Formula & Symmetry & Method & Result & expt. \\
\hline
tetragonal zirconium monosulfide (ZrS) & I41md, #109 & r²SCAN & lowest zone-center optical phonon frequency (negative if imaginary) 161.5 cm^-1 & - \\
cinnabar (HgS) & P3221 & r²SCAN & C44 15.09 GPa; Poisson's ratio νH in the Hill approximation 0.237; polycrystalline longitudinal sound velocity 2.071 km/s; transverse wave speed cT in a polycrystalline solid 1.215 km/s; Debye temperature ΘD from the average sound velocity 136.4 K & C44 21.4 GPa (cinnabar, single crystal), longitudinal speed of sound 2.4 km/s (cinnabar), transverse speed of sound 1.27 km/s (cinnabar); HgS (phase not stated): Debye temperature 152 K (calorimetric, extrapolated to 0 K) \\